DFT results

When the (10-10) LaScNi2Ga2 surface in #164 (thickness t = 3.7 Å) is calculated with SOGGA (remark: doubtful: it includes the strain energy of another functional's geometry), the surface formation energy is 1.8 J m-2.
When Fe substituting for Cu in ScCoCuSn in F-43m (1 in 8) is calculated with r²SCAN, the lattice parameter along the a axis is 6.237 Å, the average bond length at the dopant site (8 nearest neighbors) is 2.674 Å and the ΔV_atom/V_atom is -0.728 %.
We ran HISS on P at the N position (P_N) (4-fold site) in Li4Ca3Si2N6 in #12 (1-in-12 replacement) and found that its theoretical widest DOS gap near the Fermi level EF is 3.758 eV and its theoretical gap between the highest occupied and lowest unoccupied levels is 3.758 eV.
When Co at the Pt position (Co_Pt) (next to 4 Pt and 8 W) in WPt in #38 (1-in-18 replacement) is calculated with r²SCAN+rVV10, the substitution energy E_sub is 1.1 eV.
We ran r²SCAN+D3(BJ) on a neutral Ba-on-Na antisite (Ba_Na) (11-fold site) in Na4BaAs2 in #166 (28-site supercell, all Δμ = 0 relative to the elemental phases) (remark: doubtful: it includes the strain energy of another functional's geometry) and found that its formation energy is 0.2 eV.
When Ga at the Al position (Ga_Al) (5-fold site) in La2Zn5Al3 in #21 (1-in-9 replacement) is calculated with r²SCAN+SOC, the density of states within about 0.4 eV of the Fermi energy is 0.397 states/eV per atom.
We ran AM05 on MnCr2Se4 in P-1 and found that its maximum local spin moment is 3.806 Bohr magnetons.
We ran r²SCAN on the (100) V4Ru4Ir5 surface in #87 (thickness t = 9.7 Å) and found that its work function φ is 4.6 eV.
When K at the Hf position (K_Hf) (15-fold site) in Hf5Si3 in #193 (1-in-20 replacement) is calculated with r²SCAN+rVV10 (remark: doubtful: it includes the strain energy of another functional's geometry), the substitution energy E_sub is 4.4 eV.
When Fe2Co3Pd3 in #156 is calculated with r²SCAN, the density of states within about 0.4 eV of the Fermi energy is 0.663 states/eV per atom, the spin polarization around the Fermi energy is -56.13 % and the maximum local spin moment is 3.051 Bohr magnetons.
We ran PET-OMat-S (machine-learned potential) on the (001) Ti2As surface in #139 (thickness t = 14.1 Å) and found that its surface formation energy is 1.3 J m-2.
When B substituting for O in Zr3O in R-3c (1 in 8) is calculated with r²SCAN, the substitution energy E_sub is 5.6 eV.
When Ga at the Al position (Ga_Al) in CrPt2Al in #123 (12.5% Ga doping) is calculated with PBEsol+DMFT, the maximum PM-phase persistent d-shell moment is 3.905 Bohr magnetons and the largest unscreened (instantaneous) d-shell local moment is 4.058 Bohr magnetons.
When a neutral vacant Ba site (Va_Ba) in barite (barium sulfate) (simulation box of 48 atoms) is calculated with r²SCAN, the net spin magnetic moment per cell is 2 Bohr magnetons and the maximum local spin moment is 0.173 Bohr magnetons.
When a neutral vacant K site (Va_K) in K2NiPbN6O12 in #202 (simulation box of 44 atoms) is calculated with PBEsol, the net spin magnetic moment per cell is 3 Bohr magnetons and the maximum local spin moment is 1.037 Bohr magnetons.
When the (110) surface of HfAgCuIn in F-43m (6.9 Å film) is calculated with HSE06, the work function φ is 4.5 eV.